Crystal  Space group  Case  Functional  Remark  DOS within ~0.2 eV of EF [states/eV per atom]
(101̄0) BaTaS₃ surface  P6₃/mmc  t_film = 5.9 Å  r²SCAN  doubtful  0.283